Computed values

| Crystal | Space group | Case | Method | Remark | ²⁷Al isotropic hyperfine coupling constant [MHz] | ²⁷Al anisotropic hyperfine constant b (A∥ = a + 2b) [MHz] |
|---|---|---|---|---|---|---|
| alpha-aluminium oxide | #167 | Al vacancy (V<sub>Al</sub>), charge +1, spin 1, about C1 symmetry, nucleus: Al with 6 O at 1.84 to 2.01 Å, 1.87 Å from the atom with the most spin, mean of 2 alike | HSE06 | the state is in doubt; the isotropic part lacks core polarization | -9.84 | 0.66 |
| wurtzite aluminum nitride | - | Al antisite on the N site (Al<sub>N</sub>), charge 0, spin 1, about C3v symmetry, nucleus: Al with 4 N at 1.87 to 1.90 Å, 4.88 Å from the atom with the most spin, mean of 6 alike | r2SCAN on HSE06 geometries | the isotropic part lacks core polarization | 7.84 | 0.84 |